Calculated properties

With DFT-LDA, we obtain for a neutral cobalt-on-titanium antisite defect (Co_Ti) in TiNbCo₄ [F4̄3m, #216] (relative to the pure elements, supercell of 24 atoms) a formation energy of 1.0 eV.

Calculations on a neutral bismuth-on-iron antisite defect (Bi_Fe) in rhombohedral BiFeO₃ [R3c, #161] (relative to the pure elements, supercell of 30 atoms) with r2SCAN meta-GGA yield a formation energy of 3.3 eV.

With PBE+D3(BJ), we obtain for a neutral niobium-on-molybdenum antisite defect (Nb_Mo) in MoNbS₄ [P6̄m2, #187] (-1.2% biaxial (0001) strain, 24-atom supercell, elemental reference states) a formation energy of -0.4 eV.

Calculations on a neutral Nb vacancy in HfNbO4 [P-4m2] (24-atom cell, from the pure elements) with SevenNet-l3i5 (machine-learned potential) yield a formation energy of 2.6 eV.

Calculations on a neutral Sr vacancy in rock-salt SrO [Fm-3m] (32-atom cell, Sr-rich) with r2SCAN meta-GGA yield a formation energy of 8.2 eV.

Calculations on a neutral N vacancy (site 1 of 8) in GeSi2N4 [Pm] (28-atom cell, from the pure elements) with PBEsol+D3 (remark: doubtful: it includes the strain energy of another functional's geometry) yield a formation energy of 5.5 eV.

With MACE-MPA-0 (machine-learned potential), we obtain for a neutral selenium-site vacancy (V_Se) (next to 3 Ga) in CuGa₅Se₈ [P4̄2m, #111] (relative to the pure elements, supercell of 28 atoms) a formation energy of 2.5 eV.

With PET-MAD-S 1.6 (machine-learned potential), we obtain for a neutral molybdenum-on-tungsten antisite defect (Mo_W) in a sheet of WMo₂S₆ (relative to the pure elements, supercell of 36 atoms) a formation energy of -0.2 eV.